In2TeS4 [C2/m], -2.25% biaxial strain in the (001) plane | MACE-MPA-0+D3(BJ) (machine-learned potential) | strain energy 4.664 meV/atom | average in-plane stress (tensile positive) -1.277 GPa
copper aluminum ditelluride [#6], under an applied pressure of 0.5 GPa | r²SCAN+D3(BJ) (remark: without LO-TO splitting) | ω_max(Γ) 355 cm-1
Sn2Cd3SSe4 [R3m] | PBEsol | density of states N(E) averaged over approximately EF ± 0.2 eV 0.092 states/eV per atom
Au2CuPt6La3 [#12] | r2SCAN | formation energy -0.7 eV atom⁻¹
magnesium selenide [#136], +3.38% shear deformation between [001] and [110] | r2SCAN | avg. NN distance rNN 2.549 Å | shortest Mg–neighbor distance in the first coordination shell 2.546 Å | distance from magnesium to the furthest atom in its first coordination sphere 2.590 Å
SnSrSeO6 [#149], in the SrSnTeO6 lattice | r2SCAN | static dielectric constant ε0 11
ordered Rb0.5Na0.5ZnP [#164] | GAM (remark: without LO-TO splitting) | ω_max(Γ) 309 cm-1
TiNa2Rb2Se4 [#21] | r²SCAN+D3(BJ) | volume per atom 33 A^3/atom